Computed values

| crystal | system | method | remark | result |
|---|---|---|---|---|
| low-density a-InGaZnO₄ (ρ = 4.75 g/cm³) | Ga atom (bonded to 4 O; 3.25 Å from the defect) at an O vacancy holding two H (charge +2; as one H on metal and a hydroxyl; the missing O was bonded to 2 In, 1 Ga and 1 Zn; nearest metals Zn at 2.0 Å, Ga at 2.1 Å, In at 2.6 Å, In at 2.7 Å and Ga at 3.3 Å) | HSE06 on r2SCAN geometries | such values missed their lab check; a learned potential made the glass | gallium-71 quadrupolar coupling C_Q -18.6 MHz |
| alpha-cristobalite SiO₂ (101) surface carrying 4.9 × 10¹⁴ OCH₃/cm² | band of the umbrella of CH3 bonded to O (mixed with the antisymmetric deformation of CH3 bonded to O; 8 modes per cell), 1.6 nm² supercell | r2SCAN+rVV10 | such values missed their lab check in r2SCAN+rVV10 | intensity-weighted band center in the harmonic approximation 1472 cm-1; harmonic frequency ω of the deuterated analog (D for H) 1112 cm-1 |